## RuNiAl2 [P4/mmm]
WC results
density of states N(E) averaged over approximately EF ± 0.4 eV: 0.365 states/eV per atom

## T2-Mo5B2Si, Cr_Mo defect (4-fold site), dopant: Cr, 10%
RPBE results
density of states N(E) averaged over approximately EF ± 0.4 eV: 0.661 states/eV per atom

## fcc Ni, neutral N_i defect, 27-site supercell
PBE results
density of states N(E) averaged over approximately EF ± 0.4 eV: 1.499 states/eV per atom
electron spin polarization in an energy window around EF: -61.11 %
highest spin moment of any atom: 0.672 Bohr magnetons

## Al2Cu [P-3m1, trigonal]
PBEsol results
density of states N(E) averaged over approximately EF ± 0.4 eV: 0.254 states/eV per atom

## gamma-Co2SiO4, neutral V_Co defect, 28-site supercell
PBE results
density of states N(E) averaged over approximately EF ± 0.4 eV: 0.633 states/eV per atom
electron spin polarization in an energy window around EF: -87.34 %
net magnetic moment of the simulation cell (spin only): 23 Bohr magnetons
highest spin moment of any atom: 2.776 Bohr magnetons

## GeBiTe2 [R-3m], neutral Te-on-Ge antisite, 28-atom cell
PBEsol results
remark: doubtful
density of states N(E) averaged over approximately EF ± 0.4 eV: 0.504 states/eV per atom

## TaWN2 [Pmm2, orthorhombic], C_N defect (next to 2 Ta and 4 W), dopant: C, 4.17%
r2SCAN+rVV10 results
density of states N(E) averaged over approximately EF ± 0.4 eV: 0.351 states/eV per atom

## Sn3SiGe4 [P-43m], P substituting for Ge, 25% P
WC+SOC results
remark: doubtful
density of states N(E) averaged over approximately EF ± 0.4 eV: 0.293 states/eV per atom